HfMn6Sn5Sb [P-6m2, No. 187]; DFT (r2SCAN); density 8.46 g/cm³; cohesive energy 3.53 eV/atom; states at Fermi level 0.791 per eV per atom
Mn2ScOsO6 [R3, No. 146]; r2SCAN+U; density 6.44 g/cm³
AgMn2FeS4 [I-42m, No. 121]; DFT (r2SCAN); density 3.97 g/cm³; energy above competing phases -4 meV/atom; cohesive energy 4.01 eV/atom
HfMnFeAl [F-43m, No. 216]; DFT (r2SCAN); density 8.83 g/cm³; energy above competing phases 99 meV/atom; cohesive energy 4.69 eV/atom; states at Fermi level 0.29 per eV per atom
Rb4Pb2Ti3O7 [P-1, No. 2]; DFT (r2SCAN); density 4.57 g/cm³; energy above competing phases 35 meV/atom; cohesive energy 4.99 eV/atom
CrF2 (chromium difluoride) [P2_1/c, No. 14]; r2SCAN+U; density 3.81 g/cm³; vs expt.: density 3.79 g/cm³ (monoclinic)
Rb2GeTeO6 [P-31c, No. 163]; r2SCAN+rVV10; density 5.12 g/cm³; energy above competing phases 20 meV/atom; cohesive energy 4.20 eV/atom
Cs2Li2GeO4 [P-1]; DFT (r2SCAN); density 4.59 g/cm³; energy above competing phases -23 meV/atom; cohesive energy 4.17 eV/atom
brannerite-type zinc metavanadate; DFT (r2SCAN); density 4.36 g/cm³; energy above competing phases 1 meV/atom; cohesive energy 5.43 eV/atom; vs expt.: ZnV2O6 (C2): density 4.38 g/cm³ (single crystal, X-ray density)
KAgF4 (potassium tetrafluoroargentate) [I4/mcm, No. 140]; DFT (PBE); density 3.42 g/cm³; energy above competing phases -118 meV/atom; cohesive energy 3.11 eV/atom; vs expt.: density 3.81 g/cm³ (KBrF4 type, powder, X-ray density)
LiCuCl2 [P6_3/mmc, No. 194]; DFT (r2SCAN); density 2.82 g/cm³; cohesive energy 3.29 eV/atom
YAu2Al2 [C2/m, No. 12], ISPIN = 1; DFT (r2SCAN); density 8.66 g/cm³; cohesive energy 4.27 eV/atom; states at Fermi level 0.506 per eV per atom